When N_O-Zr_Al in corundum (aluminium oxide) (charge +1, spin 1/2, about C1 symmetry, nucleus: Al with 5 O at 1.81 to 2.03 Å and 1 N at 1.93 Å, 1.93 Å from the atom with the most spin) is calculated with DFT-HSE06 (remark: the sign means little, as η is near 1), the quadrupole coupling constant C_Q(²⁷Al) is 4.27 MHz and the asymmetry parameter η is 0.91.
When Be_Al-Sc_Al in aluminium nitride (charge 0, spin 1/2, about C1 symmetry, nucleus: Al with 4 N at 1.87 to 1.90 Å, 1.88 Å from the atom with the most spin, the lower in isotropic coupling's size of 2 such) is calculated with DD-PBE0 on HSE06 geometries, the quadrupole coupling constant C_Q(²⁷Al) is 5.03 MHz and the Voronoi atomic spin population ρ is -0.001 electrons.